Within r²SCAN-D4/SMD//B3LYP-D4, the Si–Si bond-breaking reaction of F⁻ with Si(SiH₃)(SnH₃)(OH)-SiH₃, a cluster model for SiGeSn, in water (1 M etchant, 3 more waters treated explicitly, associative channel, distinct from the lowest-lying path found) (remark: this method missed its lab check) is found to have a Gibbs energy barrier at 25 °C (largest rise from the reactants or any minimum reached first) of 75.3 kJ/mol.